DFT results

Compound	Symmetry	Method	Remark	Enthalpy of formation [eV/atom]	experiment
GaScIn2N4	C2/m	r2SCAN	-	-0.50	-
SrMgZnN2	I4mm	vdW-DF-cx	-	-0.67	-
HgPb2I4	C2/m	PET-OMAD-S (machine-learned potential)	-	-0.61	-
TiTe2	P63mc	PET-OMAD-S (machine-learned potential)	doubtful: it includes the strain energy of another functional's geometry	-0.70	TiTe2 (P-3m1): formation enthalpy -50.9 kcal/mol
ZrRhPtAu	Pmmm	SCAN+rVV10	-	-0.95	-
Sc5Cr	Cmmm	HSE06	not the ground state; doubtful	0.01	-
AgTl3P2Se2	P-4m2	r2SCAN	-	-0.05	-
Ni4AuGa3	P4/mmm	PBEsol	-	-0.34	-